ThHfN2Te (space group I-4m2) by HSE => hole Fermi surface complexity factor (HSE06) 11.3, mh* in the lightest direction (HSE06) 0.39 m0, HSE06 hole effective mass along the heaviest direction 33.41 m0, HSE06 minimum direct VB1–VB2 splitting near the VBM 0.06 eV, assured hole Fermi surface complexity factor (HSE06) 7.3, assured hole density-of-states effective mass (HSE06) 2.11 m0
Mg₂C (magnesium methanide) (space group Fm-3m, No. 225) by HSE => hole Fermi surface complexity factor (HSE06) 17.8, mh* in the lightest direction (HSE06) 0.83 m0, HSE06 hole effective mass along the heaviest direction 0.83 m0, HSE06 minimum direct VB1–VB2 splitting near the VBM 0.00 eV, assured hole Fermi surface complexity factor (HSE06) 17.8, assured hole density-of-states effective mass (HSE06) 5.66 m0
Al₃InP₄ (space group P-43m, No. 215) by HSE => hole Fermi surface complexity factor (HSE06) 3.0, mh* in the lightest direction (HSE06) 0.74 m0, HSE06 hole effective mass along the heaviest direction 0.74 m0, HSE06 minimum direct VB1–VB2 splitting near the VBM 0.00 eV, assured hole Fermi surface complexity factor (HSE06) 3.0, assured hole density-of-states effective mass (HSE06) 1.55 m0
Al2Se3 (space group Imm2) by HSE => hole Fermi surface complexity factor (HSE06) 2.3, mh* in the lightest direction (HSE06) 0.36 m0, HSE06 hole effective mass along the heaviest direction 3.60 m0, HSE06 minimum direct VB1–VB2 splitting near the VBM 1.34 eV, assured hole Fermi surface complexity factor (HSE06) 2.3, assured hole density-of-states effective mass (HSE06) 1.56 m0